Computed values

Within GGA-PBEsol, MgAgBi (space group F-43m) is found to have a N(E) within ~0.2 eV of EF of 0.214 states/eV per atom, a ⟨vF⟩ of 8.379 10⁵ m/s, a Hill shear modulus of 18.16 GPa, an E_Hill of 49.45 GPa, a single-crystal elastic constant C11 of 74.68 GPa and a single-crystal elastic constant C12 of 51.79 GPa.

A neutral Mg interstitial in Mg7Sc (space group Fm-3m) (64-atom simulation cell) was studied in r²SCAN, where its N(E) within ~0.4 eV of EF equals 0.650 states/eV per atom.

A (010) film of LaCo2Zn5 (about 7 Å thick (on the ordered crystal's own axes)) was studied in HSEsol (remark: doubtful), where its electron work function equals 3.99 eV.

The (110) surface of La2Rh2Ga (space group Cmce) (10.1 Å film) was studied in SG4, where its N(E) within ~0.2 eV of EF equals 0.911 states/eV per atom.

a La6InSn2(10-10) slab (space group P-62m) (22.6 Å thick film) was studied in HSE, where its electron work function equals 2.70 eV.

Ir5Pd (space group P-3m1) was studied in PET-OMAD-S (machine-learned potential), where its formation energy from the elements equals 0.03 eV atom⁻¹.

Within PET-OMAD-S (machine-learned potential), Mo3N2 (space group R-3c) is found to have a formation energy from the elements of -0.48 eV atom⁻¹.

Within HSE, a neutral vacant O site (site 1 of 5) in HfZrO4 (HZO) (space group I41md) (supercell size: 24 atoms, reference: pure elements) is found to have a defect formation energy of 6.09 eV.

Within GGA-PBEsol, a neutral vacant Fe site in Ta6VFe (space group I4/mmm) (supercell size: 32 atoms, reference: pure elements) is found to have a defect formation energy of 3.29 eV.

A Ni dopant on a Co site in Fe2Co (space group P-6m2) (doped with 12.5% nickel) was studied in r²SCAN (remark: doubtful: the cells may be in different spin or electronic states, so their differences needn't come from the stated change), where its N(E) within ~0.4 eV of EF equals 1.024 states/eV per atom and its net spin magnetic moment per cell equals 52.75 μB.

a CsKPdH4(100) slab (space group I-4m2) (15.2 Å thick film) was studied in HSE, where its vertical distance between the film's topmost and bottommost nuclei equals 13.94 Å and its shortest interatomic distance equals 1.628 Å.

Within r²SCAN+SOC, a neutral N interstitial in La2Pt2Pd4B (space group I4/mmm) (36-atom cell, from the pure elements) (remark: doubtful: it includes the strain energy of another functional's geometry) is found to have a defect formation energy of 0.01 eV.

Within MACE-MPA-0 (machine-learned potential), Ta2NbW3 (space group Cmmm) is found to have a formation energy from the elements of -0.09 eV atom⁻¹.

Measurements on undoped Hf3N4 (cubic (c-Hf3N4), I-43d) find a band gap of 1.8 eV. Within GAM, a F dopant on a N site in cubic hafnium(IV) nitride (space group I-43d) (sublattice concentration 1/16) is found to have a theoretical widest DOS gap near the Fermi level EF of 1.185 eV and a theoretical highest occupied to lowest unoccupied eigenvalue gap of 0.000 eV.

Within rMS-RPBEl, an Au dopant on a Pt site (next to 5 Pt, 8 Sc and 1 Zn) in Sc5Pt4Zn (space group P4/mmm) (sublattice concentration 1/16) (remark: doubtful: it includes the strain energy of another functional's geometry) is found to have a substitutional energy of 0.73 eV.

Within HSE, a Ge dopant on an Al site (site 4 of 6) in Co7Al12 (space group P-1) (sublattice concentration 1/24) (remark: doubtful: it includes the strain energy of another functional's geometry) is found to have a substitutional energy of -0.06 eV.

Within HSE, Ir4CuAl5 (space group P4/mmm) (remark: doubtful: it includes the strain energy of another functional's geometry) is found to have a formation energy from the elements of -0.98 eV atom⁻¹.

Within GGA-PBEsol, an Ag3In(001) slab (space group Pmmn) (10.2 Å thick film) is found to have a surface energy σ of 0.80 J m⁻².

A neutral Cl vacancy in a sheet of CaO4Cl2 (28-atom cell) was studied in r²SCAN, where its net spin magnetic moment per cell equals 1 μB and its largest atomic spin magnetic moment equals 0.346 μB.

Within WC, a GaAlBAs3(010) slab (space group Cm) (7.5 Å thick film) is found to have an electron affinity (EA) of 4.34 eV.

Within BEEF-vdW, the (100) surface of FePtPdNi (space group I-4m2) (5.7 Å film) is found to have a net spin moment of 1.18 μ_B/atom.

Within rev-vdW-DF2, a neutral H interstitial in Ta8Mo (space group I4/mmm) (27-atom cell, from the pure elements) (remark: doubtful: it includes the strain energy of another functional's geometry) is found to have a defect formation energy of -0.39 eV.

Within GGA-PBEsol, a neutral vacant Fr site in FrInO2 (space group I-42d) (32-atom simulation cell) is found to have a theoretical widest DOS gap near the Fermi level EF of 1.711 eV and a theoretical highest occupied to lowest unoccupied eigenvalue gap of 0.000 eV.

A neutral Cu-on-Se antisite in Sr2Cu2SSeF2 (space group P4mm) (32-atom cell, from the pure elements) was studied in SevenNet-0+D3(BJ) (machine-learned potential), where its defect formation energy equals 3.47 eV.